Computed values

Q: What does LAK on r²SCAN geometries give for a Zn atom (neighbours O at 1.99, 2.04, 2.04, 2.10 and 2.25 Å; nearest metal Zn at 2.83 Å; 3.84 Å from the defect) at an O vacancy (charge +1; the missing O was bonded to 1 In, 1 Ga and 2 Zn; nearest metals Zn at 1.6 Å, Ga at 1.9 Å, Zn at 2.3 Å, In at 3.0 Å and Ga at 3.2 Å) in amorphous InGaZnO4 (remark: not checked against measurements; a learned potential made the glass; the structure isn't a minimum in HSE06; the isotropic part lacks core polarization; this form is never the stable one in HSE06)?
A: The contact hyperfine coupling to the Zn-67 nucleus is 12.1 MHz, the ⁶⁷Zn hyperfine tensor eigenvalue closest to zero is 11.5 MHz, the zinc-67 principal hyperfine parameter A of intermediate magnitude is 11.8 MHz and the largest-magnitude ⁶⁷Zn A-tensor principal component is 12.9 MHz.

Task: estimate the transition-state theory on ωB97M-V//r²SCAN+rVV10 result for triethylaluminium adsorbed on a full inhibitor layer of (dimethylamino)trimethylsilane (bound by SiMe3(NMe2) + H* → SiC3H9* + C2H7N; 0.7 per nm²) on methylated amorphous SiO2 as a model for SiOCH, with 2.8 Si–CH3 nm⁻² and 1.4 OH nm⁻² (lateral cell area: 1.45 nm²) (remark: not checked against measurements; one patch of a glass that a learned potential made; the slab may have a lower form; with estimated vibrations).
Answer: activation energy of non-dissociative desorption at 250 °C (Arrhenius) 0.86 eV, log10(k_des/s⁻¹) for molecular desorption at 150 °C 9.2, log10(k_des/s⁻¹) for molecular desorption at 250 °C 11.2 and log10(k_des/s⁻¹) for molecular desorption at 350 °C 12.5

Task: estimate the HSE06-D3(BJ)//r²SCAN+rVV10 result for the reaction Hf(NMe2)4 → HfC8H24N4(H)* (in which the surface's O-H bond parts, with what it took from the surface in brackets; Hf(NMe2)4 = tetrakis(dimethylamido)hafnium) at a full inhibitor layer of benzenethiol (bound by PhSH + OH* → C6H5S* + H2O; 4.2 per nm²) on amorphous HfO2 with 6.7 OH per nm² (1.19 nm² cell) (remark: not checked against measurements; an unconfirmed saddle; one patch of a glass that a learned potential made; other bonds change too).
Answer: ΔETS (vs. separated reactants) 1.70 eV, activation energy from the adsorbed state 2.53 eV and ΔETS = ETS(with inhibitor) − ETS(without inhibitor), best site on each surface 4.18 eV